compound	space group	case	theory	remark	result
regular Si-O bond near the interface of Al2O3 on Si(001)	-	0.0 Å into the Si from interface 1, the upper (001) face of Si against Al2O3, total charge 0, reaction: Si-O + H2O → Si-OH + H-O	DFT (r2SCAN)	one path at one site in one model; the bonds that change differ from those named; not checked against measurements	energy of the initial state relative to the neutral site alone and H2O in the gas -0.27 eV; energy of the transition state relative to the neutral site alone and H2O in the gas 1.87 eV; energy of the final state relative to the neutral site alone and H2O in the gas 0.99 eV
monoclinic HfO2	P21/c	oxygen–hafnium divacancy, charge -1, spin 1/2, on the O site with 3 Hf at a mean 2.08 Å, about C1 symmetry, nucleus: Hf with 7 O at 2.01 to 2.26 Å, 2.12 Å from the atom with the most spin	r2SCAN on HSE06 geometries	this charge is never the stable one; the isotropic part lacks core polarization	isotropic ¹⁷⁷Hf hyperfine coupling a -22.8 MHz; axial ¹⁷⁷Hf hyperfine coupling b (A∥ = a + 2b) -0.83 MHz
low-density amorphous structure of InGaZnO4 at 4.75 grams per cubic centimetre	-	Ga atom (bonded to 4 O at 1.83 to 1.87 Å), defect-free, melt-quenched sample 3	DFT (r2SCAN)	such values missed their lab check; a learned potential made the glass	quadrupole coupling C_Q of ⁷¹Ga -11.2 MHz; field-gradient asymmetry η 0.89
aqueous cleavage of the Si-O bond of Si(OH)3-OSi(OH)3 (a cluster model of SiO2) by water (helped by acetic acid)	-	3 additional explicit water molecules, 1 M etchant, associative mechanism	ωB97M-V/C-PCM//B3LYP-D4	this method missed its lab check	Gibbs energy barrier at 25 °C (largest rise from the reactants or any minimum reached first) 90.5 kJ/mol; log10 of the Eyring rate per bond in s⁻¹ (25 °C, 1 mol/L of etchant) -3.1
As dopant on the N sublattice at the (10-10)-plane 180° domain wall in wurtzite GaN	-	zigzag inversion domain wall IDB*, defect charge 0, one defect in every 99 Å² of wall plane	PBEsol on r2SCAN+rVV10 geometries	not checked against measurements	binding energy to the wall (positive if they attract) 0.022 eV; size of its energy difference between the two domains 0.000 eV
OH-terminated amorphous Al2O3 (7.2 OH nm⁻²)	-	O atom (in CHO2; bonded to C; accepting an H bond from O) of reacted HCOOH (split into CHO2 (on Al) and H (on O)), 0.90 nm⁻² coverage	r2SCAN ΔSCF on r2SCAN+rVV10 geometries	not checked against measurements; one small patch, and a learned potential made the glass; the surface is metastable, as it has a lower form; other products may be lower	core-level O 1s binding-energy shift (relative to O bonded to C in gaseous HCOOH) -1.28 eV; initial-state part of the O 1s shift (relative to O bonded to C in gaseous HCOOH) 0.07 eV; final-state (screening) part of the O 1s shift (relative to O bonded to C in gaseous HCOOH) -1.35 eV
an adlayer of CH on Si-terminated C49-TiSi2(021) (axes a < c < b)	-	1.36 nm² cell	rev-vdW-DF2	-	work function (4.4 per nm²) 4.09 eV; mean Bader charge per adsorbate (4.4 per nm²) -1.76 e; work function (5.9 per nm²) 4.05 eV; mean Bader charge per adsorbate (5.9 per nm²) -1.69 e; work function (7.4 per nm²) 3.78 eV; mean Bader charge per adsorbate (7.4 per nm²) -1.74 e
otherwise H-passivated Si(110) surface	-	reaction Si3H8(g) → Si3H7* + H* (dissociative adsorption) at two bonded surface atoms (bare Si and bare Si), calculated in a cell of 1.25 square nanometers	HSE06-D3(BJ)//r2SCAN+rVV10 with a CCSD(T) cluster correction	not checked against measurements	adsorption energy before reaction (negative if bound) -0.66 eV; reaction energy (from the separated reactants to the product) -2.59 eV